Computed values

trigonal Al1 As2 In3 P2 (P3m1), V_As (q = 0) defect (next to 4 In), cell size N_atoms = 32; SCAN+rVV10 (remark: doubtful: the moment doesn't fit the electron count, so bands are partly filled on this k-mesh); total spin magnetic moment of the cell: 0.725 Bohr magnetons; largest local magnetic moment (spin contribution): 0.075 Bohr magnetons
Mo6PtAl (P-4m2); HSE06; DOS near E_F (about ±0.4 eV): 0.589 states/eV per atom
TiPd2Zn3 (P4mm), (110) surface, 4.5 Å film; HSE06 (remark: doubtful); spin polarization near E_F: -7.67 %
tetragonal Cu2 Fe1 Ni1(110) surface (P4mm), 3.5 Å thick layer; r2SCAN; average distance from each atom to its closest neighbor: 2.394 Å; z_max − z_min of the slab's atomic positions: 1.750 Å; minimum distance between any two atoms: 2.347 Å
In2 N1 Ti6, (111)-oriented slab, around 10 Å in thickness, indices relative to the ordered structure's axes, outermost In exchanged for Al; HSE06; theoretical VBM–CBM gap: 0.00 eV
orthorhombic Ba1 C1 I1 N1 O1 (Pnma), As_C defect, 1-in-8 replacement; r2SCAN; substitution energy: 3.11 eV
pilsenite (Bi4Te3) (R-3m), Mg_Bi defect (3-fold site), 1-in-16 replacement; HSE06 (remark: doubtful: it includes the strain energy of another functional's geometry); substitution energy: 0.68 eV
hexagonal Au1 Bi1 Sr1(11-20) surface (P6_3mc), 7.2 Å thick layer; LDA; CBM depth below vacuum: 3.58 eV
orthorhombic As1 Cs2 Cu1 (Cmcm); PET-MAD-S 1.6 (machine-learned potential); bulk elastic modulus: 17 GPa
hexagonal Au1 Si1 Y1 (P6_3mc); r2SCAN; formation energy per atom: -0.93 eV/atom
Hf3Ge2 (P4/mbm), Mg substituting for Ge, 1 in 12; r2SCAN; substitution energy: 2.86 eV
tetragonal Co4 Mn3 Pt1 (P-4m2), Ga_Co defect (site 3 of 3), 1-in-16 replacement; r2SCAN (remark: doubtful); unit-cell parameter a: 3.672 Å; c: 7.471 Å; average nearest-neighbor distance at the 12-coordinate dopant site: 2.588 Å; relative variation of the volume per atom: 0.685 %
YAgS2 (P3m1), neutral Y-on-Ag antisite, 36-atom cell, from the pure elements; PBEsol; defect formation enthalpy ΔH_f: -1.24 eV
CaHf4Zn5 (P4/mmm), (110) surface, 4.7 Å film; PBEsol; DOS near E_F (about ±0.2 eV): 1.206 states/eV per atom
tetragonal Ag2 Cu1 Mg1 (I-4m2), V_Mg (q = 0) defect, cell size N_atoms = 36; HSE06; DOS near E_F (about ±0.4 eV): 0.252 states/eV per atom
orthorhombic Hf1 Sc4 Y1(010) surface (Amm2), 9.8 Å thick layer; HSE06; electron work function: 3.18 eV